| Crystal | Symmetry | Functional | Bulk modulus B_0 [GPa] |
|---|---|---|---|
| GaInO8V2 | C2/m, no. 12 | DFT-PBEsol | 92 |
| MgZr2Ti | P4/mmm | DFT-HSE06 | 76 |
| AuInNi | Imma, no. 74 | DFT-HSE06 | 106 |
| AgAlSc | P-6m2, no. 187 | MACE-MPA-0 (machine-learned potential) | 72 |
| Al3As3BiIn | P3m1, no. 156 | BEEF-vdW | 51 |
| BrI5MnRb2 | I4mm, no. 107 | SevenNet-l3i5 (machine-learned potential) | 10 |
| Mo5NbW2 | C2/m, no. 12 | DFT-HSE06 | 286 |
| BaMgTe2 | R3m, no. 160 | MACE-MPA-0 (machine-learned potential) | 38 |
| LuInF4 | C2/c | PET-MAD-S 1.6 (machine-learned potential) | 16 |
| CdNa2S2 | P3m1, no. 156 | DFT-PBEsol | 34 |
| S3SeTeZn5 | R3m, no. 160 | Stillinger-Weber (force field) | 100 |
| B3Cr | R-3m, no. 166 | DFT-r2SCAN | 269 |